Computed values

formula; space group; method; shear modulus (Hill average) [GPa]; Young's modulus (Hill average) [GPa]; elastic constant C11 [GPa]; elastic constant C12 [GPa]; elastic constant C13 [GPa]; elastic constant C33 [GPa]
ordered Hf0.5Zr1.5Au; P4mm, no. 99; PET-OMAD-S (machine-learned potential); 32.16; 88.65; 162.5; 81.78; 118.2; 131.6